{"formula": "trigonal MnSbTe", "sg": "No. 156", "case": "ultrathin sheet, 3 monolayers", "xc": "rVV10", "electronic DOS in a window of about ±0.2 eV centered on the Fermi energy [states/eV per atom]": 0.547, "spin polarization near the Fermi level [%]": 0.08, "maximum site-projected spin moment [Bohr magnetons]": 3.051}
{"formula": "orthorhombic Zr3Ga5", "sg": "No. 63", "case": "(100) face, film thickness 8.8 Å", "xc": "r2SCAN", "electronic DOS in a window of about ±0.2 eV centered on the Fermi energy [states/eV per atom]": 0.492}
{"formula": "monoclinic ScAg8Zn2", "sg": "No. 12", "case": "(110) face, film thickness 7.9 Å", "xc": "LDA", "electronic DOS in a window of about ±0.2 eV centered on the Fermi energy [states/eV per atom]": 0.473}
{"formula": "Mg2Hf2Ti", "sg": "I4/mmm", "case": "(110) surface, 8.5 Å film", "xc": "mBEEF", "electronic DOS in a window of about ±0.2 eV centered on the Fermi energy [states/eV per atom]": 1.027}
{"formula": "CsCl-type LaAg", "sg": "No. 221", "xc": "r2SCAN", "electronic DOS in a window of about ±0.2 eV centered on the Fermi energy [states/eV per atom]": 0.871, "Fermi velocity averaged over the Fermi surface [10⁵ m/s]": 5.195}
{"formula": "tetragonal CaAuAl", "sg": "No. 129", "case": "(100) face, film thickness 10.7 Å", "xc": "HSE06", "electronic DOS in a window of about ±0.2 eV centered on the Fermi energy [states/eV per atom]": 0.462}
{"formula": "rhombohedral Ba2Pd6GaAl", "sg": "No. 148", "case": "(11-20) face, film thickness 10.0 Å", "xc": "r2SCAN", "electronic DOS in a window of about ±0.2 eV centered on the Fermi energy [states/eV per atom]": 0.385}
{"formula": "fluorite-type PtSn2", "sg": "No. 225", "xc": "r²SCAN+SOC", "electronic DOS in a window of about ±0.2 eV centered on the Fermi energy [states/eV per atom]": 0.314, "Fermi velocity averaged over the Fermi surface [10⁵ m/s]": 8.591}